When the gas-phase bond fission of TiCl4(AsH3) yielding TiCl3(AsH3) + Cl is calculated with B2GP-PLYP-D3(BJ)//ωB97X-D3(BJ) (remark: not checked against measurements), the ΔE_diss(0 K) is 3.52 eV. When the gas-phase dissociation Ir(OAc)3 → Ir(OAc)2 + OAc is calculated with PBE0-D3(BJ)//ωB97X-D3(BJ) (remark: not checked against measurements), the ΔE_diss(0 K) is 3.26 eV.